GGA-PBEsol gives ordered CdSe0.5Te0.5 in R-3m a mass per unit volume of 7.331 g/cm3, an avg. NN distance rNN of 2.868 Å, a lattice parameter a of 4.075 Å, a length of lattice vector c of 20.39 Å and a mean distance d_avg of the 6 nearest atoms from the Cd site of 2.904 Å.